Computed values

hexagonal LaIr5 (space group P6/mmm) | DFT-LDA (remark: doubtful: it includes the strain energy of another functional's geometry) | energy of formation: -0.22 eV/atom
ZrVSi2 (space group Immm) | r2SCAN meta-GGA (remark: doubtful: it includes the strain energy of another functional's geometry) | energy of formation: -0.34 eV/atom
trigonal ordered Mg0.5Hg0.5Se0.75Te0.25 (space group P3m1) | DFT (PBE) | energy of formation: -0.64 eV/atom
tetragonal Fe6CoNi (space group P4/mmm) | DFT-LDA (remark: doubtful: it includes the strain energy of another functional's geometry) | energy of formation: 0.05 eV/atom
ZrTiSi2 (space group Pmmm) | PET-OMAD-S (machine-learned potential) | energy of formation: -0.60 eV/atom
Zn3S2Se (space group C222) | PBE+D3(BJ) | energy of formation: -0.64 eV/atom
trigonal Ge3C (space group P3m1) | r²SCAN+rVV10 | energy of formation: 0.57 eV/atom
Ti2SiGe (space group Pmmm) | r2SCAN meta-GGA | energy of formation: -0.49 eV/atom
monoclinic PdNi3Ge2Si2 (space group Pm) | MACE-MPA-0 (machine-learned potential) | energy of formation: -0.41 eV/atom
tetragonal InS (space group I4/mcm) | DFT (PBEsol) | energy of formation: -0.50 eV/atom; vs measured: InS (Pnnm): formation enthalpy = -33 kcal/mol, or -0.716 eV/atom (298 K)
orthorhombic Pd3NiSi8 (space group Cmmm) | RPBE (remark: doubtful: it includes the strain energy of another functional's geometry) | energy of formation: -0.15 eV/atom
orthorhombic ZnSeO4 (space group Pnma) | DFT (PBE) | energy of formation: -0.90 eV/atom; vs measured: ZnSeO4 (phase not stated): formation enthalpy = -674 kJ/mol